We ran DFT-PBEsol on Ni2AsBr in P-6m2 and found that its formation energy per atom is -0.12 eV per atom.
We ran SevenNet-l3i5 (machine-learned potential) on CSi₂ in No. 44 and found that its formation energy per atom is 0.09 eV per atom.